When interstitial C next to interstitial O in diamond cubic Si (space group Fd-3m) is calculated with DFT-HSE06, the total magnetic moment in charge state +1 is 1 μB and the total magnetic moment in charge state 0 is 0 μB.
When Nb on W's site next to interstitial H in 2H-WS2 (space group P63/mmc) is calculated with DFT-HSE06, the total magnetic moment in charge state 0 is 0 μB.
When Ge on Al's site next to Zr on Al's site in wurtzite AlN (space group P63mc) is calculated with DFT-HSE06, the total magnetic moment in charge state +2 is 0 μB, the total magnetic moment in charge state 0 is 0 μB and the total magnetic moment in charge state -1 is 1 μB.
We ran DFT-HSE06 on a Sc dopant on a Hf site adjacent to a Si dopant on a Hf site in monoclinic HfO₂ and found that its total magnetic moment in charge state +2 is 3 μB, its total magnetic moment in charge state 0 is 1 μB, its total magnetic moment in charge state -1 is 0 μB and its total magnetic moment in charge state -2 is 1 μB.